First-principles data

* Ga2O3 [R-3c], corundum-type structure, in tension along [2-1-10], other stresses relaxed: DFT-r2SCAN initial modulus of elasticity 301 GPa